[r²SCAN+U+rVV10] CuH₆NiO₆ (P1, No. 1): cell volume per atom = 7 A^3/atom
[r²SCAN+rVV10] Ru2Br3Cl12 (P-1): ΔHf = -0.5 eV atom⁻¹
[DFT-PBE] In₅Li₁₄ (R-3m, No. 166): cell volume per atom = 18 A^3/atom
[DFT-r2SCAN] LaPt₂Sc (Cmcm, No. 63): net magnetic moment μ = 0.0 Bohr magnetons per atom
[r²SCAN+U+rVV10] CoO (C2/m, No. 12): net magnetic moment μ = 0.0 Bohr magnetons per atom
[PBEsol+DMFT at 600 K] FeNa₂O₃ (P-1, No. 2): share of the density of states projected onto magnetic ions at the poorer edge of that gap = 43 %
[DFT-r2SCAN] OsSc₂Tl (Fm-3m, No. 225): net magnetic moment μ = 0.0 Bohr magnetons per atom
[DFT-HSE06] AlF₆MgRb (P4mm, No. 99): cell volume per atom = 14 A^3/atom
[r²SCAN+D4] C5H8O4Se3 (P1): calculated smallest direct gap = 2.25 eV
[r²SCAN+rVV10] Ag₂BaS₄Si (I-42m, No. 121): cell volume per atom = 23 A^3/atom
[DFT-HSE06] KCaF3 (Pnma): calculated smallest direct gap = 9.09 eV; vs observed: band gap 10.86 eV
[DFT-r2SCAN] Mn₂P₂U (I4/mmm, No. 139): volume increase of the magnetic state relative to the nonmagnetic state = 15.86 %, magnetic deformation ΣM = 7.05 %
[DFT-r2SCAN] Zr3Ni7B2 (R-3m): calculated density = 8.05 g/cm³, energy relative to competing phases = 108 meV atom⁻¹, cohesive energy per atom = 5.63 eV atom⁻¹, density of states at the Fermi energy = 0.87 per eV per atom
[DFT-r2SCAN] K3SbS4 (I-43m): ΔHf = -1.1 eV atom⁻¹
[DFT-PBE] AlF₄Na (Cmcm, No. 63): calculated density = 2.80 g/cm³, energy relative to competing phases = -5 meV atom⁻¹, cohesive energy per atom = 4.83 eV atom⁻¹
[DFT-HSE06] LuCuTe2 (P3m1): calculated energy band gap = 1.2 eV